Computed values

HSE06 on r²SCAN+rVV10 geometries gives the 3-cation-layer brookite TiO2(001) slab in vacuum (indices based on a 9.2 × 5.4 × 5.1 Å unit cell, bare surfaces) (remark: not checked against measurements; it may have no barrier to the lower form; these methods wrongly put other TiO2 phases below rutile; only metastable) an energy relative to bulk rutile (P42/mnm) of 575.5 meV per cation.